First-principles data

- WMo3S8 [Imm2], +1% biaxial strain in the (010) plane, other dimensions held: PBE+D3(BJ) directional harmonic mean hole mass ⟨1/m_h*⟩⁻¹ 0.669 m₀, strain-induced change in total energy 2.812 meV/atom, average in-plane normal stress (+ tensile, − compressive) 2.800 GPa
- BSb (boron antimonide) [F-43m, no. 216]: revPBE+D3(BJ) directional harmonic mean hole mass ⟨1/m_h*⟩⁻¹ 0.207 m₀